formula, symmetry, case, method, calculated electronic band gap [eV]
Zn2Pb3Se2Te3, #160, -, HSE06, 0.82
Y10PN, #10, +1% (001) biaxial strain, HISS, 0.00